formula; case; theory; remark; result
Ir(111), with a quarter layer of O in fcc hollows (2×2); "surface Ir atom (bonded to H and 9 Ir; 1.2 Å below the adsorbate-free surface's top heavy atom) beside intact adsorbed SiMe3(NMe2), coverage 0.98 per nm²"; r2SCAN ΔSCF on r2SCAN+rVV10 geometries; "its lab check passed, but had no case like this; at best metastable, as a reacted form is lower"; "Ir 4f7/2 XPS peak position on a Fermi-referenced binding-energy scale calibrated with one measured line 60.33 eV; EB(Ir 4f7/2) − EB(substrate Ir 4f7/2) -0.48 eV; Ir 4f7/2 CLS in the initial-state approximation, relative to the substrate peak -0.55 eV; final-state (screening) contribution to the Ir 4f7/2 binding energy shift from the substrate line 0.07 eV"
Al-doped, O-deficient tetragonal Hf0.5Zr0.5O2 (P42/nmc) with Al on 12.5% of cation sites and compensating vacancies on 3.12% of O sites; Hf14Zr14Al4O62 SQS supercell, one configuration, matched to the polar phase's (111) plane at -2% biaxial strain, own lowest-energy orientation; r2SCAN+rVV10; the tetragonal cell is distorted, and is tetragonal only on average; "mass per unit volume 7.791 g/cm3; effective polar phonon wavenumber 290 cm⁻¹"
clean (100) surface of TiN; bis(ethylcyclopentadienyl)ruthenium adsorbed, simulation cell cross-section 1.16 nm²; RPBE//r2SCAN+rVV10; "not checked against measurements; its electronic state is in doubt"; ΔE_ads for the molecularly adsorbed state (negative = stable) 0.58 eV
HF on fluorinated wurtzite ZnO(0001) (5.6 bridging F/nm²); 0.92 intact molecules per nm²; RPBE-D3//r2SCAN+rVV10; "not checked against measurements; the slab has an unscreened polarization field; a bond of the surface opens"; adsorption energy, defined as E(adsorbate/surface) − E(surface) − E(free adsorbate) -0.83 eV
the gas-phase dissociation WOBr2⁺ → WBr2 + O⁺; -; ωB97M-V//ωB97X-D3(BJ); not checked against measurements; energy of dissociation at 0 K 12.73 eV
AlMe2Cl adsorbed on bare 4H-SiC(11-20); coverage 0.93 per nm², intact; rev-vdW-DF2//r2SCAN+rVV10; the same calculation in r2SCAN+rVV10 missed its lab check; energy of adsorption from one-half of an isolated [(CH3)2AlCl]2 molecule -2.49 eV
the gas-phase reaction Sc(dmp)3 → Sc(dmp)2 + dmp; dmp: 3-dimethylaminopropyl; a collision-limit estimate on ωB97M(2)//PBE0-D3(BJ); "not checked against measurements; the functionals disagree widely"; "common logarithm of an upper bound on the high-pressure-limit rate constant in s⁻¹ at 200 °C -14.0; common logarithm of an upper bound on the high-pressure-limit rate constant in s⁻¹ at 300 °C -7.7; common logarithm of an upper bound on the high-pressure-limit rate constant in s⁻¹ at 400 °C -3.2"
the aqueous equilibrium [Ta(C4H4O6)(OH)3(H2O)] ⇌ [Ta(C4H3O6)(OH)3]⁻ + H2O + H⁺; ligand, in any protonation state: L-tartrate; ωB97M-V/C-PCM//B3LYP-D4 with no outer waters and a literature proton hydration energy; the same calculation in ωB97M-V/SMD missed its lab check; acidity constant pK_a at 25 °C -2.8
(101)-oriented α-cristobalite SiO2 with 4.9 single surface silanol groups per square nanometer; etch step (*O)3SiF + HBr(g) → (*O)2SiBrF + *OH (HBr breaking the Si-O back bond), supercell cross-section 1.63 nm²; HSE06-D3(BJ)//r2SCAN+rVV10; r2SCAN+rVV10 missed its lab check on barriers; "barrier height ΔE‡ above the adsorbed pre-reaction complex 1.38 eV; transition-state energy relative to the separated reactants 1.02 eV; Ea (reverse) 0.19 eV"
F-43m GaAs host with zinc incorporated at 1.56% of the gallium lattice positions (3.4×10²⁰ cm⁻³); periodic dopants in the neutral charge state, lattice vectors of the r2SCAN-relaxed undoped host, spin-orbit effects omitted; TASK on r2SCAN geometries; the same calculation in HSE06 missed its lab check; "blue shift of the absorption edge 0.259 eV; hole effective mass from the plasma frequency 0.393 mₑ; unscreened plasma frequency 1.10 eV"
SiC on the Al-terminated (110) surface of Al3Ti; -; RPBE//rev-vdW-DF2; the same calculation in rev-vdW-DF2 missed its lab check; reaction energy to form it from the gases CH4, SiH4 and H2 1.80 eV
gaseous ZrHCl; name: chlorohydridozirconium; ωB97M-V without VV10//ωB97X-D3(BJ); not checked against measurements; orientationally averaged static electronic polarizability 13.4 Å3
atomic O adsorbed on fluorinated anatase TiO2(101), with 5.2 terminal F and 5.2 bridging F per nm²; surface coverage 0.86 /nm²; r2SCAN+rVV10; -; "length of the shortest adsorbate-to-surface O-Ti bond 2.11 Å; shortest bond from adsorbate O to surface O 1.46 Å"
cation-substituted wurtzite AlN with 12.5 Mg and 12.5 Zr atoms per 100 cation sites and all dopants in every other cation layer perpendicular to the c axis; unstrained Al36Mg6Zr6N48 supercell; GGA-PBEsol; the same calculation in r2SCAN+rVV10 missed its lab check; "electronic dielectric constant in the basal plane 5.24; extraordinary component of the high-frequency dielectric tensor, E ∥ c 5.42"
F-43m InP host with tellurium incorporated at 1.56% of the phosphorus lattice positions (3.1×10²⁰ cm⁻³); regular array of uncharged dopant atoms, r2SCAN+rVV10-optimized cell of the undoped host, spin-orbit effects omitted; LAK on r2SCAN geometries; not checked against measurements; "doped-to-undoped band velocity ratio at the Fermi surface, corrected for supercell band folding 1; Fermi-surface spectral weight of the unfolded band 98 %; Te character of the band at the Fermi surface 0.9 %; contribution of the replaced host atom to the band at the Fermi surface before doping 0.6 %"
a-InZnO (In:Zn = 1:3); "Zn atom (neighbours O at 1.89, 1.90 and 2.33 Å; H at 1.66 Å; nearest metal Zn at 2.60 Å; 1.66 Å from the defect) at an O vacancy holding one H (charge -1; as H on metal; the missing O was bonded to 1 In and 3 Zn; nearest metals Zn at 1.9 Å, Zn at 2.0 Å, Zn at 2.1 Å, In at 2.1 Å and Zn at 3.0 Å)"; r²SCAN; "such values missed their lab check; a learned potential made the glass; it may ionize in a larger cell; metals trap two of the electrons, and in HSE06 such forms are almost never as stable as charge +1"; "⁶⁷Zn quadrupolar coupling constant C_Q 33.9 MHz; electric field gradient asymmetry parameter 0.63"